A sheet of Hf3ZrS12 was studied in PBEsol, where its mean distance to the nearest neighbour equals 2.331 Å, its height between the outermost atoms equals 5.836 Å, its lattice constant a equals 7.152 Å, its lattice constant b equals 10.10 Å, its mean distance from Zr to its 8 nearest neighbours equals 2.617 Å and its mean distance from Hf to its 8 nearest neighbours equals 2.600 Å.

The (10-10) surface of ScAlN2 (space group R-3m) (5.3 Å film) was studied in PBEsol, where its mean distance to the nearest neighbour equals 1.901 Å, its distance between the film's outermost nuclei equals 5.823 Å and its shortest distance between two atoms equals 1.785 Å.

The (11-20) face of trigonal titanium niobium carbide TiNbC (space group No. 156) (6.1 Å film) was studied in PBEsol, where its mean distance to the nearest neighbour equals 2.057 Å, its distance between the film's outermost nuclei equals 4.497 Å and its shortest distance between two atoms equals 2.013 Å.

Within PBEsol, the (11-20) surface of Zn2SSe (space group R3m) (7.8 Å film) is found to have a mean distance to the nearest neighbour of 2.304 Å, a distance between the film's outermost nuclei of 6.428 Å and a shortest distance between two atoms of 2.254 Å.

The (100) surface of YIr2Si2 (space group I4/mmm) (6.0 Å film) was studied in LDA, where its mean distance to the nearest neighbour equals 2.467 Å, its distance between the film's outermost nuclei equals 4.282 Å and its shortest distance between two atoms equals 2.321 Å.

A 2D sheet of rhombohedral BiSbTe3 (space group No. 160) (2 layers) was studied in PBE+D3(BJ), where its mean distance to the nearest neighbour equals 3.056 Å, its height between the outermost atoms equals 17.56 Å and its mean spacing of the layers equals 10.10 Å.

Within PBEsol, the (100) face of orthorhombic palladium nickel silicide PdNiSi2 (space group No. 31) (10.2 Å film) is found to have a mean distance to the nearest neighbour of 2.298 Å, a distance between the film's outermost nuclei of 8.404 Å and a shortest distance between two atoms of 2.204 Å.

The (11-20) face of hexagonal InBi intermetallic (space group No. 194) (8.7 Å film) was studied in PBE, where its mean distance to the nearest neighbour equals 3.153 Å, its distance between the film's outermost nuclei equals 7.795 Å and its shortest distance between two atoms equals 3.137 Å.

Within PBE+D3(BJ), a 2D sheet of 1T-SnSSe (4 layers) is found to have a mean distance to the nearest neighbour of 2.642 Å, a height between the outermost atoms of 20.90 Å and a mean spacing of the layers of 5.939 Å.

Within PBEsol, the (010) face of orthorhombic zirconium titanium silicide ZrTiSi2 (space group No. 31) (13.4 Å film) is found to have a mean distance to the nearest neighbour of 2.501 Å, a distance between the film's outermost nuclei of 11.86 Å and a shortest distance between two atoms of 2.397 Å.

The (11-20) face of trigonal CdZn2SeTe2 (space group No. 156) (8.5 Å film) was studied in PBEsol, where its mean distance to the nearest neighbour equals 2.532 Å, its distance between the film's outermost nuclei equals 7.432 Å and its shortest distance between two atoms equals 2.382 Å.

The (11-20) surface of wurtzite CdTe (space group P63mc) (6.9 Å film) was studied in PBEsol, where its mean distance to the nearest neighbour equals 2.754 Å, its distance between the film's outermost nuclei equals 4.931 Å and its shortest distance between two atoms equals 2.734 Å.

Within PBEsol, the (11-20) face of rhombohedral zirconium titanium carbide ZrTiC2 (space group No. 166) (9.6 Å film) is found to have a mean distance to the nearest neighbour of 2.119 Å, a distance between the film's outermost nuclei of 7.883 Å and a shortest distance between two atoms of 2.030 Å.

The (100) face of tetragonal ZrSiTe (space group No. 129) (20.4 Å film) was studied in PBEsol, where its mean distance to the nearest neighbour equals 2.743 Å, its distance between the film's outermost nuclei equals 18.94 Å and its shortest distance between two atoms equals 2.491 Å.

Within PBE, the (100) surface of W2FeB2 (space group Immm) (6.3 Å film) (remark: doubtful) is found to have a mean distance to the nearest neighbour of 2.049 Å, a distance between the film's outermost nuclei of 4.831 Å and a shortest distance between two atoms of 1.746 Å.

The (11-20) surface of GeSi3C3Sn (space group P3m1) (8.4 Å film) was studied in PBEsol, where its mean distance to the nearest neighbour equals 1.949 Å, its distance between the film's outermost nuclei equals 8.139 Å and its shortest distance between two atoms equals 1.760 Å.